orthorhombic K2N3 (Fdd2) was studied in r²SCAN+rVV10, where its states at the Fermi level equals 0.19 per eV per atom.
Within DFT (r2SCAN), La2RhAu3Sn4 (P-4m2) is found to have an electrons per atom (filled shells, Au 5d) of 9.6, a band centre from the Fermi level (filled shells, Au 5d) of -5.34 eV, an electrons per atom (filled shells, Sn 5s) of 1.5, a band centre from the Fermi level (filled shells, Sn 5s) of -7.72 eV, an electrons per atom (filled shells, Sn 5p) of 2.8 and a band centre from the Fermi level (filled shells, Sn 5p) of -3.29 eV.